Computed values

formula  space group  functional  result
monoclinic thallium yttrium bismuth selenide (Tl3YBi2Se6)  #12  r2SCAN+rVV10  nearest neighbours (Y–Se) 2.88 Å; nearest neighbours (Bi–Se) 2.94 Å; nearest neighbours (Tl–Se) 3.25 Å
hexagonal Ba-Ga compound Ba5Ga6  #193  r²SCAN  nearest neighbours (Ga–Ga) 2.68 Å; nearest neighbours (Ba–Ga) 3.44 Å
orthorhombic SbF3 (antimony(III) fluoride)  #40  r2SCAN+rVV10  nearest neighbours (Sb–F) 1.97 Å
orthorhombic Ti-Nb-Mo compound Ti2NbMo3  #74  r²SCAN  nearest neighbours (Nb–Mo) 2.72 Å; nearest neighbours (Ti–Mo) 2.73 Å
rhombohedral Ca-Pd-Au compound Ca2Pd2Au15  #166  r²SCAN  nearest neighbours (Au–Au) 2.75 Å; nearest neighbours (Pd–Pd) 2.77 Å; nearest neighbours (Ca–Pd) 3.20 Å
tetragonal radium titanium oxide (Ra3Ti2O7)  #139  r²SCAN  nearest neighbours (Ti–O) 1.92 Å; nearest neighbours (Ra–O) 2.81 Å
monoclinic V-Pd-Cu compound VPd2Cu2  #12  r²SCAN  nearest neighbours (Cu–Cu) 2.58 Å; nearest neighbours (V–Pd) 2.59 Å
tetragonal Co-Pd-Zn compound CoPdZn6  #123  r²SCAN  nearest neighbours (Co–Zn) 2.58 Å; nearest neighbours (Zn–Zn) 2.58 Å; nearest neighbours (Pd–Zn) 2.69 Å
RbNaPu2Cl8  P2/m  r2SCAN+rVV10  nearest neighbours (Pu–Cl) 2.66 Å; nearest neighbours (Na–Cl) 2.75 Å; nearest neighbours (Rb–Cl) 3.11 Å
Fe7Ir  Im-3m  r²SCAN  nearest neighbours (Fe–Fe) 2.51 Å; nearest neighbours (Fe–Ir) 2.51 Å
orthorhombic FrLiHgPo2  #67  r2SCAN+rVV10  nearest neighbours (Hg–Po) 2.72 Å; nearest neighbours (Li–Po) 2.94 Å; nearest neighbours (Fr–Po) 4.07 Å
rhombohedral Y8NiSe3S4  #166  r²SCAN  nearest neighbours (Y–Ni) 2.69 Å; nearest neighbours (Y–S) 2.76 Å; nearest neighbours (Y–Se) 2.87 Å